Simulation summary

* monoclinic HfO2 in P21/c, monoclinic, Ir replacing Hf (Ir_Hf), ground-state configuration in each charge state: DFT-HSE06 (remark: not checked against measurements) algebraically smallest eigenvalue of Pij, the elastic dipole tensor, in the -1 charge state with EF at the valence-band edge (positive if the crystal expands) -7.0 eV, intermediate principal component of the defect elastic dipole in charge state -1, Fermi energy at the valence-band maximum, positive for a defect that expands the host 0.1 eV, maximum eigenvalue of the elastic dipole tensor Pij for q = -1 and EF = E_VBM (positive = expansive) 6.3 eV
* 4H-SiC in P63mc, Zn on Si's site, in its lowest form at each charge: DD-r2SCAN (remark: not checked against measurements) algebraically smallest eigenvalue of Pij, the elastic dipole tensor, in the -2 charge state with EF at the valence-band edge (positive if the crystal expands) 5.7 eV, intermediate principal component of the defect elastic dipole in charge state -2, Fermi energy at the valence-band maximum, positive for a defect that expands the host 5.7 eV, maximum eigenvalue of the elastic dipole tensor Pij for q = -2 and EF = E_VBM (positive = expansive) 14.0 eV